Simulation summary

Mg8FeIn7F40 in C2, No. 5 was studied in r²SCAN, where its calculated bandgap energy equals 2.91 eV.